{"compound": "Nb₄Rh₄BiSb₃", "space_group": "P4̄3m", "method": "DFT-PBEsol", "energy of mixing from NbRhSb and NbRhBi in the F-43m structure [meV/atom]": -3.005, "Poisson's ratio (Hill average)": 0.384, "longitudinal speed of sound in a polycrystal [km/s]": 4.741, "transverse speed of sound in a polycrystal [km/s]": 2.056, "elastic Debye temperature [K]": 256.3}
{"compound": "Nb2Rh2BiSb", "space_group": "P-4m2", "method": "AM05", "remark": "doubtful", "energy of mixing from NbRhSb and NbRhBi in the F-43m structure [meV/atom]": -2.094}